At the DFT (r2SCAN) level, ZnSc₄In₂SnS₁₂ (P2₁) shows a mean atomic volume of 25.0 Å^3/atom.